First-principles data

Cs3RbSr2Ca2As4 (Fmm2); r2SCAN; avg. NN distance (Cs): 3.636 Å